DFT results

Compound & Case & Functional & Remark & Result \\
\hline
H-covered Si(110) surface, apart from the reacting sites & reaction Si2H6(g) → Si2H5* + H* (dissociative adsorption) at two top atoms that surface each other across a trough (bare Si and bare Si), 1.25 nm² simulation cell & rev-vdW-DF2//r²SCAN+rVV10 & r2SCAN+rVV10 missed its lab check on barriers; a barrierless path may exist & E$_a$ (relative to the adsorbed state) 0.04 eV; apparent activation energy (TS relative to the separated reactants) -0.23 eV; reverse reaction barrier 2.22 eV; overall kinetic barrier (largest cumulative energy climb between any state and a later one) 0.04 eV \\
silanol-terminated SiO$_2$(101) in the α-cristobalite structure, α$_{OH}$ = 4.9 OH/nm² (single silanols only) & reaction O-H* + YCp3 → O-Y(C5H5)2* + CpH (first ligand exchange), 1.63 nm² simulation cell & ωB97M-V//r²SCAN+rVV10 & r2SCAN+rVV10 missed its lab check on barriers & E$_a$ (relative to the adsorbed state) 0.86 eV; apparent activation energy (TS relative to the separated reactants) -0.67 eV; reverse activation energy from the adsorbed products 0.83 eV; overall barrier height, largest energy difference between any state and a later, higher one, counting desorption 0.86 eV \\